Computed values

With DFT (r2SCAN), we obtain for a free-standing 0.8 nm thick (0001) film of molybdenum monophosphide (MoP) (No. 187) (5 atomic layers, both faces Mo-terminated, with 5.5 O atoms/nm² adsorbed in an ordered layer on the top face, 300 K, current along [1-100]) (remark: not checked against measurements) a width-normalized ballistic conductance of 6.42 G₀/nm, a ballistic conductance per unit area of 0.626 ×10¹⁵ S/m², a ballistic G/A as a fraction of the bulk value of 1.06 and a (σ/τ)/(σ/τ)_bulk at equal constant τ of 0.450.

With RPBE on rescaled r2SCAN geometries, we obtain for a free-standing 0.67 nm thick (010) film of nickel monosilicide (NiSi) (No. 62) (4 atomic layers, 300 K, current along [001]) (remark: not checked against measurements) a ballistic conductance per unit width for a Fermi level shift of -0.2 eV of 4.21 G₀/nm, a ballistic conductance per unit width for a Fermi level shift of -0.1 eV of 3.71 G₀/nm, a ballistic conductance per unit width for a Fermi level shift of +0.1 eV of 4.24 G₀/nm and a ballistic conductance per unit width for a Fermi level shift of +0.2 eV of 4.47 G₀/nm.

Calculations on a free-standing 0.46 nm thick (111) film of TiAl (P4/mmm) (indices of the four-atom cell, 2 atomic layers, 300 K, current along [1-10]) with PBEsol on rescaled r2SCAN geometries (remark: not checked against measurements; a lower magnetic state may have been missed) yield a width-normalized ballistic conductance of 4.60 G₀/nm, a ballistic conductance per unit area of 0.776 ×10¹⁵ S/m², a ballistic G/A as a fraction of the bulk value of 0.874, a (σ/τ)/(σ/τ)_bulk at equal constant τ of 0.709 and a ratio of majority-spin to total ballistic conductance of 37 %.

With PBEsol on rescaled r2SCAN geometries, we obtain for a free-standing 0.62 nm thick (111) film of NiSi2 (Fm-3m) (6 atomic layers, both faces Si-terminated and cut 0.78 Å above the next Ni layer, with 8 Cl atoms/nm² adsorbed in an ordered layer on the top face, 300 K, current along [10-1]) (remark: not checked against measurements) a ballistic conductance per unit width for a Fermi level shift of -0.2 eV of 6.98 G₀/nm, a ballistic conductance per unit width for a Fermi level shift of -0.1 eV of 7.08 G₀/nm, a ballistic conductance per unit width for a Fermi level shift of +0.1 eV of 3.76 G₀/nm and a ballistic conductance per unit width for a Fermi level shift of +0.2 eV of 3.38 G₀/nm.

With DFT (r2SCAN), we obtain for a free-standing 0.61 nm thick (100) film of Al3Sc (Pm-3m) (3 atomic layers, both faces Al-terminated, with 6 O atoms/nm² adsorbed in an ordered layer on the top face, 300 K, current along [011]) (remark: not checked against measurements) a ballistic conductance per unit width for a Fermi level shift of -0.2 eV of 4.40 G₀/nm, a ballistic conductance per unit width for a Fermi level shift of -0.1 eV of 4.34 G₀/nm, a ballistic conductance per unit width for a Fermi level shift of +0.1 eV of 3.32 G₀/nm and a ballistic conductance per unit width for a Fermi level shift of +0.2 eV of 3.31 G₀/nm.

Calculations on a free-standing 0.63 nm thick (110) film of ruthenium monoaluminide (RuAl) (No. 221) (3 atomic layers, with 7.9 N atoms/nm² adsorbed in an ordered layer on the top face, 300 K, current along [001]) with DFT (r2SCAN) (remark: not checked against measurements) yield a width-normalized ballistic conductance of 6.01 G₀/nm, a ballistic conductance per unit area of 0.736 ×10¹⁵ S/m², a ballistic G/A as a fraction of the bulk value of 0.581, a (σ/τ)/(σ/τ)_bulk at equal constant τ of 0.379 and a ballistic conductance normalised by that of the bare film for the same transport direction of 0.718.

Calculations on a free-standing 0.61 nm thick (111) film of cobalt disilicide (CoSi2) (No. 225) (6 atomic layers, both faces Si-terminated and cut 0.77 Å above the next Co layer, with 8.2 F atoms/nm² adsorbed in an ordered layer on the top face, 300 K, current along [1-21]) with RPBE on rescaled r2SCAN geometries (remark: not checked against measurements) yield a width-normalized ballistic conductance of 4.26 G₀/nm, a ballistic conductance per unit area of 0.531 ×10¹⁵ S/m², a ballistic G/A as a fraction of the bulk value of 0.665, a (σ/τ)/(σ/τ)_bulk at equal constant τ of 0.628 and a ballistic conductance normalised by that of the bare film for the same transport direction of 0.527.

With PBEsol + non-self-consistent spin-orbit coupling on rescaled r2SCAN geometries, we obtain for a free-standing 1.09 nm thick (111) film of RuSi (Pm-3m) (13 atomic layers, both faces Si-terminated, 300 K, current along [1-21]) (remark: not checked against measurements) a ballistic conductance per unit width for a Fermi level shift of -0.2 eV of 8.40 G₀/nm, a ballistic conductance per unit width for a Fermi level shift of -0.1 eV of 7.52 G₀/nm, a ballistic conductance per unit width for a Fermi level shift of +0.1 eV of 6.26 G₀/nm and a ballistic conductance per unit width for a Fermi level shift of +0.2 eV of 6.11 G₀/nm.